First-principles data

rev-vdW-DF2 predicts that H2O(a) → OH(a) + H(a) on Ru(0001) precovered with 1.3 1,5-COD/nm² (1.59 nm² cell, cod: 1,5-cyclooctadiene) (remark: this method missed its lab check on clean surfaces' barriers; any barrier to entering the layer is left out) has an energy of the transition state relative to the gas-phase reactant of 0.13 eV. HSE06 gives a complex of an Ag-on-Zn substitution and an O vacancy (Ag_Zn–V_O) in ZnO (charge 0, spin 1/2, about Cs symmetry, nucleus: Ag with 3 O at 2.33 to 2.34 Å, part of the defect and with the most spin) (remark: transition-metal guests' couplings missed their lab check; this charge is never the stable one) an axial ¹⁰⁷Ag hyperfine coupling b (A∥ = a + 2b) of -12.1 MHz.